copper nickel iodide CuNi2I6 (#12) by HSEsol (remark: not the ground state) => magnetization M 0.41 Bohr magnetons per atom
Ga5PAs2Sb2 (Imm2), (100) surface, 8.3 Å film by DFT-PBE => calculated smallest valence-to-conduction band gap at the same k-point 0.970 eV
Ti-Co-Cu compound Ti2CoCu (#11), (0 1 0) facet, 7.5 Å film by DFT-r2SCAN (remark: doubtful: it includes the strain energy of another functional's geometry) => E_surf 2.20 J/m^2
ordered PbHf0.5Ti0.5O3 (#38) by DFT-PBE (remark: doubtful) => unit cell dimension a 4.045 Å, lattice parameter b 8.042 Å, unit-cell edge length c 8.554 Å